At the HSE06 level, Pt2AsO6 in P4_2/mnm, No. 136 shows a calculated band gap with SOC of 0.00 eV.
At the r²SCAN level, ytterbium iron germanide (YbFe4Ge2) in P4_2/mnm, No. 136 shows a calculated band gap with SOC of 0.00 eV.
At the HSE06 level, Y5SbTe4 in I4/mmm, No. 139 shows a calculated band gap with SOC of 0.00 eV.
At the HSE06 level, the Ba-Pd-Au-Bi compound Ba2Pd6AuBi in R-3, No. 148 shows a calculated band gap with SOC of 0.00 eV.
At the r²SCAN level, the La-Ru-Sn compound La12Ru6Sn in Im-3, No. 204 shows a calculated band gap with SOC of 0.00 eV.
At the HSE06 level, TeSe in Pmmn shows a calculated band gap with SOC of 0.00 eV. When Se0.5Te0.5 (alloy, P3121) is measured, the optical gap is 0.75 eV (approximate, nominal composition, optical absorption).
At the HSE06 level, lithium tin arsenide (Li5SnAs3) in C2/c, No. 15 shows a calculated band gap with SOC of 0.00 eV.
At the r²SCAN level, LaIrCu4 in Cmmm shows a calculated band gap with SOC of 0.00 eV.
According to r²SCAN, the Ta-Rh-Ga compound TaRhGa in P-62m, No. 189 has a calculated band gap with SOC of 0.00 eV.
According to r²SCAN, the V-Fe-Pt compound VFe2Pt3 in P4/mmm, No. 123 has a calculated band gap with SOC of 0.00 eV.
According to r²SCAN+rVV10, the Sr-Ca-Bi compound Sr3Ca4Bi4 in Immm, No. 71 has a calculated band gap with SOC of 0.00 eV.
At the r²SCAN level, Y3Mg2RhPt2Zn in Amm2 shows a calculated band gap with SOC of 0.00 eV.
According to r²SCAN, the Pd-Pt-Zn compound PdPtZn6 in P4/mmm, No. 123 has a calculated band gap with SOC of 0.00 eV.
According to r²SCAN, Hf2CAs in R3m, No. 160 has a calculated band gap with SOC of 0.00 eV.
At the r²SCAN level, TiLaTeO6 in P-31c, No. 163 shows a calculated band gap with SOC of 0.00 eV.
According to r²SCAN, yttrium iron gold carbide (Y2FeAuC) in P4/mmm, No. 123 has a calculated band gap with SOC of 0.00 eV.